{"compound": "gaseous Cr(C2H4)(CO)5⁺", "system": "doublet, cation of: pentacarbonyl(ethylene)chromium", "method": "ωB97X-D3(BJ)", "Hirshfeld spin population per carbonyl ligand (minimum value)": -0.03, "maximum net Hirshfeld spin population (α − β) on one metal-bound CO": 0.05}